DFT results

compound, space group, functional, remark, dE_g/dP (HSE06) [meV per GPa], HSE06 hydrostatic gap deformation potential ∂Eg/∂ln V [eV]
Ho3ScO6, "R-3, No. 148", "HSE06, on r2SCAN+rVV10's cells", 4f levels left out, 33.9, -5.64